HfO2, P migration by the interstitial mechanism, polar orthorhombic, charge +5 by HSE06 hybrid DFT (remark: r2SCAN's value in the smaller cell, where this and the later corrections are taken, differs from the larger cell's by 0.23 eV; this method missed its lab check) → energy barrier to migration along [0 0 1] 1.64 eV
rock-salt TiC, migration of the Au_Ti–V_Ti pair by r2SCAN meta-GGA (remark: The search reached its limit of time before it had tried every likely hop, so a lower path is likelier than usual; The C atoms round a vacancy of Ti can bond to each other in many ways, of which a search meets only some) → E_mig for 3D diffusion 6.40 eV
wurtzite GaN, migration of the arsenic interstitial, 1- charge state by HSE06 hybrid DFT (remark: In r2SCAN a form with the displaced host atom further from the guest, or the host further rearranged, lies up to 0.3 eV below the lowest compact form) → migration barrier in the (0 0 1) plane 1.95 eV
Cd8Te7Se (No. 216), V_Cd migration, ion charge: 2, path: the easiest by r²SCAN+rVV10 on a learned potential's paths → migration barrier 0.89 eV
BN, Hf migration by the interstitial mechanism, zinc-blende, charge +2 by CCSD(T) embedded in RPA+ (remark: this method missed its lab check) → barrier to long-range migration in 3D 3.81 eV
zinc-blende ZnS, migration of the hafnium interstitial, 4+ charge state by HSE06 hybrid DFT (remark: In r2SCAN a form with the displaced host atom further from the guest, or the host further rearranged, lies up to 0.3 eV below the lowest compact form) → E_mig for 3D diffusion 0.86 eV
ZrSiO4 (I41/amd), Ge migration by the interstitial mechanism, zircon-type, charge +4 by r2SCAN meta-GGA (remark: r2SCAN's barrier changed by +0.51 eV from the smaller supercell to the larger, so it may not be converged in the cell's size) → migration energy (Em) parallel to [0 0 1] 1.27 eV, 3D migration energy Em (upper bound) 2.33 eV
kesterite Cu2ZnGeS4 (No. 82), migration of the copper interstitial, ion charge: 1, path: the easiest by r²SCAN on a learned potential's paths → migration barrier 0.09 eV
zinc-blende GaAs, migration of the ruthenium interstitial, neutral charge state, unpaired electrons: 2 by RPA+ on HSE06's orbitals (remark: The search reached its limit of time before it had tried every likely hop, so a lower path is likelier than usual) → barrier to long-range migration in 3D 0.89 eV
CdTe, B migration by the interstitial mechanism, zinc-blende, charge +1 by RPA+ on HSE06's orbitals (remark: this method missed its lab check) → barrier to long-range migration in 3D 0.62 eV
InP, Mo migration by the interstitial mechanism, zinc-blende, charge +1, unpaired electrons: 5 by r2SCAN meta-GGA (remark: The test that the top is a first-order saddle didn't settle) → barrier to long-range migration in 3D 1.00 eV
rutile SnO2, migration of the nitrogen interstitial, 1+ charge state, unpaired electrons: 2 by CCSD(T) embedded in RPA+ (remark: If the spin changes on the way, to 0 unpaired electrons, the barrier in r2SCAN could be as low as 1.06 eV; If the spin changes on the way, to 0 unpaired electrons, the barrier in HSE06 could be as low as 1.03 eV; this method missed its lab check) → energy barrier to migration along [1 -1 0] 1.43 eV
zinc-blende BAs, migration of the platinum interstitial, neutral charge state by CCSD(T) embedded in RPA+ (remark: r2SCAN's value in the smaller cell, where this and the later corrections are taken, differs from the larger cell's by 0.21 eV; The region's orbitals weren't clearly set apart from the rest in both structures, so the two regions may not be alike; this method missed its lab check) → barrier to long-range migration in 3D 1.02 eV
4H-SiC, migration of the Ga_Si–V_Si pair, 1- charge state, unpaired electrons: 2 by HSE06 hybrid DFT (remark: this method missed its lab check) → migration barrier in the (0 0 1) plane 5.51 eV
anatase TiO2, migration of the nitrogen interstitial, 1- charge state by RPA+ on HSE06's orbitals (remark: this method missed its lab check) → migration barrier in the (0 0 1) plane 2.04 eV
Sc2O3 (Ia-3), Ti migration by the interstitial mechanism, bixbyite, charge +2, unpaired electrons: 2 by HSE06 hybrid DFT → E_mig for 3D diffusion 2.06 eV
bixbyite In2O3, migration of the manganese interstitial, 2+ charge state, unpaired electrons: 5 by r2SCAN meta-GGA (remark: this method missed its lab check) → barrier to long-range migration in 3D 0.74 eV
Ba2Ti6O13 (C2/m), Ba migration by the interstitial mechanism, charge: 2, path: the easiest by HSE06 on a learned potential's paths → migration barrier 2.47 eV
hexagonal La2O3, migration of the zirconium interstitial, 2+ charge state, unpaired electrons: 2 by HSE06 hybrid DFT → migration barrier in the (0 0 1) plane 1.88 eV
ordered zinc-blende SiGe, migration of the sulfur interstitial, neutral charge state by RPA+ on HSE06's orbitals (remark: The program warned of excitonic_instability at the lowest form or on the highest hop, so an electronic state may not be the lowest; At the highest saddle the closed shell isn't the lowest electronic state; HSE06's gap at that k-point is only 0.28 eV in one structure, and the RPA is unsure at small gaps; The program warned of excitonic_instability) → barrier to long-range migration in 3D 1.74 eV
fluorite-type CaF2, migration of the O_F–V_F pair, neutral charge state by HSE06 hybrid DFT → E_mig for 3D diffusion 1.03 eV, highest solute-jump saddle-point energy Esp 1.03 eV
orthorhombic YF3, migration of the titanium interstitial, 4+ charge state by r2SCAN meta-GGA → migration energy (Em) parallel to [0 1 0] 1.43 eV, 3D migration energy Em (upper bound) 1.72 eV
diamond-cubic Si, migration of the boron interstitial, 1+ charge state by CCSD(T) embedded in RPA+ → barrier to long-range migration in 3D 0.78 eV
MnSn2S4 (manganese tin sulfide) (No. 74), V_S migration, path: the easiest by r²SCAN on a learned potential's paths → migration barrier 0.43 eV
bixbyite Y2O3, migration of the cobalt interstitial, 1+ charge state, unpaired electrons: 2 by r2SCAN meta-GGA → E_mig for 3D diffusion 1.05 eV
CdZn3Se4 (cadmium zinc selenide) (No. 215), V_Zn migration, ion charge: 2, path: the easiest by r²SCAN on a learned potential's paths → migration barrier 1.25 eV
β-Ga2O3, migration of the bromine interstitial, 1- charge state by RPA+ on HSE06's orbitals (remark: In r2SCAN a form with the displaced host atom further from the guest, or the host further rearranged, lies up to 0.2 eV below the lowest compact form; r2SCAN's value in the smaller cell, where this and the later corrections are taken, differs from the larger cell's by 0.21 eV; this method missed its lab check) → energy barrier to migration along [0 1 0] 0.74 eV
zircon-type HfSiO4, migration of the nitrogen interstitial, 3- charge state by RPA+ on r²SCAN's orbitals (remark: this method missed its lab check) → energy barrier to migration along [0 1 0] 1.56 eV
Rb2Bi2(SeO3)3F2 (No. 8), V_Rb migration, ion charge: 1, path: the easiest by r²SCAN on a learned potential's paths → migration barrier 0.91 eV
rhombohedral LiTaO3, migration of the nitrogen interstitial, 3+ charge state by RPA+ on HSE06's orbitals (remark: In earlier runs, with structures that HSE06 relaxed itself, its barrier was 0.95 eV, so r2SCAN's may not suit this or the later methods; this method missed its lab check) → migration barrier in the (0 0 1) plane 0.89 eV
zinc-blende GaP, migration of the Ti_Ga–V_Ga pair, 2- charge state by HSE06 hybrid DFT → E_mig for 3D diffusion 1.98 eV, highest solute-jump saddle-point energy Esp 0.77 eV
Si2N2O, Ar migration by the interstitial mechanism, orthorhombic, charge 0 by r2SCAN meta-GGA (remark: this method missed its lab check) → energy barrier to migration along [0 0 1] 0.81 eV